First-principles data

crystal; symmetry; system; functional; remark; surface energy per unit area [J/m2]; measured
SrO2(1 1 4) surface; P1, no. 1; -; DFT-r2SCAN; may be polar; 0.5; -
Zr2Nb3Fe7; P-3m1; (20-21) surface; DFT-PBEsol; -; 2.7; -
rhombohedral perovskite AlBiO3(11-20) surface; -; -; DFT-r2SCAN; perhaps lowered by a distortion; 1.0; -
SnGa2CdAs4(1 1 0) surface; I-42m, no. 121; -; r²SCAN+rVV10; -; 0.7; -
Mo2B2O9; Pm; (120) surface; DFT-r2SCAN; perhaps lowered by a distortion; 0.5; -
LiBe4H21B4(1 0 1) surface; P4/nmm, no. 129; -; DFT-r2SCAN; -; 0.0; -
Ba2RhO5; Pnma; (001) surface; DFT-r2SCAN; -; 0.4; -
ReTa2Si(0 0 1) surface; P4_2/nbc, no. 133; -; DFT-r2SCAN; -; 2.6; -
willemite-II Si3N4; I-43d; (110) surface; DFT-r2SCAN; -; 2.8; Si3N4 (phase not stated): mean surface energy 1.8 J/m² (powder, clean, not oxidised)
CoW2Ti(2 1 1) surface; Fm-3m, no. 225; -; DFT-PBEsol; -; 2.7; -
CoSi; Pnma; (010) surface; DFT-r2SCAN; -; 2.3; -
AlNiCo3Si3(10-11) surface; R3, no. 146; no spin; DFT-r2SCAN; -; 2.1; -